According to r2SCAN, Pt7AlSn2 (space group I4/mmm) has a N(E_F) of 0.48 per eV per atom. At the r2SCAN level, TaPt8 (space group I4/mmm, No. 139) shows a N(E_F) of 0.86 per eV per atom.